Calculated properties

| Compound | System | Theory | Remark | Result |
|---|---|---|---|---|
| gaseous RhH(chd) | name: (1,3-cyclohexadiene)hydridorhodium | B2GP-PLYP-D3(BJ)//ωB97X-D3(BJ) | not checked against measurements | vertical ionization energy 7.59 eV; adiabatic ionization energy (the cation is rearranged) 6.78 eV; vertical electron affinity 0.40 eV; adiabatic electron affinity 0.64 eV; anion vertical detachment energy 0.85 eV |
| gaseous ZnMeI | name: iodo(methyl)zinc | B2GP-PLYP-D3(BJ)//ωB97X-D3(BJ) | - | vertical ionization energy 9.42 eV |